* bare Ir(111) surface, band of the wag of NH2 bonded to two Ir (the lower in wavenumber of 2 such; one mode per cell) at the reacting site after the step N2H4 → NH2* + NH2* (N2H4 dissociates at its N-N bond), A_cell = 1.0 nm²: rev-vdW-DF2 (remark: not checked against measurements; the product may have lower forms) infrared intensity (per cell, field normal to the surface) 0.0 km/mol
* low-cristobalite SiO2(101) (single-silanol coverage: 4.9 nm⁻²), band of the symmetric C-H stretch of CH3 bonded to Mo (one mode per cell) at the reacting site after the step O-MoCl4* + AlMe3 → O-MoMeCl3* + AlMe2Cl (earlier: MoCl5 binds at O-H and loses Cl as HCl), A_cell = 1.6 nm²: rev-vdW-DF2 (remark: not checked against measurements; the product may have lower forms) infrared intensity (per cell, field normal to the surface) 1.1 km/mol
* bare Mo(110) surface, band of the antisymmetric Mo-N stretch of NH bonded to three Mo (the higher in wavenumber of 2 such; one mode per cell) at the reacting site after the step NH2* → NH* + H* (earlier: NH2 is adsorbed alone), A_cell = 1.1 nm²: DFT (PBEsol) (remark: not checked against measurements; the product may have lower forms) infrared intensity (per cell, field normal to the surface) 0.0 km/mol
* amorphous InGaZnO4 surface model (OH coverage = 6.9 nm⁻²), band of the umbrella of CH3 bonded to C (mixed with the bend of CH bonded to two C and O; 2 modes per cell) at the reacting site after the step O-AlMe(OiPr)* + H2O → O-Al(OH)(OiPr)* + CH4 (earlier: AlMe2(OiPr) monomer binds at O-H and loses Me as CH4), A_cell = 1.2 nm²: DFT (PBEsol) (remark: not checked against measurements; one small patch, and a learned potential made the glass; the product may have lower forms; rough, from few k-points) infrared intensity (per cell, summed over both in-plane directions) 54 km/mol
* bare Ru(0001) surface, band of the in-plane vibration of H bonded to three Ru (the lower in wavenumber of 2 such; 2 modes per cell) at the reacting site after the step SiH2* → SiH* + H* (earlier: SiH4 dissociates at its bond to H, then the fragment gives H to the face), A_cell = 1.0 nm²: DFT (PBEsol) (remark: not checked against measurements; one H had left the Si atom beforehand, which the equation doesn't show; the product may have lower forms) infrared intensity (per cell, field normal to the surface) 0.0 km/mol
* β-Si3N4(0001) surface terminated with 6.0 NH2 and 6.0 NH per nm², band of the rock of NH2 bonded to Si (2 modes per cell) at the reacting site after the step N-H* + Mo(NtBu)2(NMe2)2 → N-Mo(NtBu)2(NMe2)* + HNMe2, A_cell = 1.5 nm²: DFT (PBEsol) (remark: not checked against measurements; the product may have lower forms) infrared intensity (per cell, field normal to the surface) 24 km/mol
* bare Si(100), with buckled dimers (p(2×2)), band of the C-C stretch of CH3 bonded to C (mixed with the N-C stretch of CH2 bonded to C and N; N-C stretch of CH3 bonded to N; the 2nd highest in wavenumber of 3 such; one mode per cell) at the reacting site after the step Hf(NEtMe)4 → Hf(NEtMe)3* + NEtMe*, 1.2 nm² cell: DFT (PBEsol) (remark: not checked against measurements; the product may have lower forms) infrared intensity (per cell, field normal to the surface) 6.0 km/mol
* bare Rh(111) surface, band of the bend of CH bonded to two C and Rh (mixed with the C-C stretch of CH bonded to two C and Rh; the 4th highest in wavenumber of 6 such; 2 modes per cell) at the reacting site before the step C5H5* + H* → CpH (earlier: CpH dissociates at a bond to H), A_cell = 1.0 nm²: DFT (PBEsol) (remark: not checked against measurements) infrared intensity (per cell, field normal to the surface) 0.1 km/mol
* hydroxylated α-Al2O3(1-102) surface with 4.1 terminal and 4.1 bridging OH groups per nm², band of the bend of OH bonded to Al and Hf (the lower in wavenumber of 2 such; one mode per cell) at the reacting site after the step O-H* + HfCl4 → O-HfCl3* + HCl, A_cell = 1.2 nm²: DFT (PBEsol) (remark: not checked against measurements; the product may have lower forms) infrared intensity (per cell, field normal to the surface) 50 km/mol
* amorphous HfO2 surface model (OH coverage = 6.7 nm⁻²), band of the O-H stretch of hydrogen-bonded OH bonded to Hf (one mode per cell) at the reacting site before the step O-H* + HfCl4 → O-HfCl3* + HCl, A_cell = 1.2 nm²: DFT (PBEsol) (remark: not checked against measurements; one small patch, and a learned potential made the glass) infrared intensity (per cell, field normal to the surface) 39 km/mol
* AlN(10-10) with all Al on-top sites singly occupied by NH2 and all N on-top sites by H, band of the wag of NH2 bonded to Al (the lower in wavenumber of 2 such; one mode per cell) at the reacting site after the step N-H* + HfCl4 → N-HfCl3* + HCl, A_cell = 0.9 nm²: DFT (PBEsol) (remark: not checked against measurements; the product may have lower forms; less sure, as it couples to atoms that were held) infrared intensity (per cell, field normal to the surface) 2.0 km/mol
* bare p(2x2) Ge(100) slab with buckled Ge–Ge dimers, band of the C-H stretch of CH3 bonded to N (the lower in wavenumber of 2 such; one mode per cell) at the reacting site after the step Hf(NEtMe)4 → Hf(NEtMe)3* + NEtMe*, A_cell = 1.3 nm²: rev-vdW-DF2 (remark: not checked against measurements; the product may have lower forms) infrared intensity (per cell, field normal to the surface) 1.0 km/mol